DFT results

crystal	symmetry	case	method	isomer shift against α-iron (Fe) [mm/s]	quadrupole splitting (Fe) [mm/s]	field gradient Vzz (Fe) [×10²¹ V/m²]	field gradient's asymmetry (Fe)
Lu$_2$FeB$_6$	Pbam	57Fe Mössbauer spectrum	DFT (r2SCAN)	0.20	0.86	4.65	0.84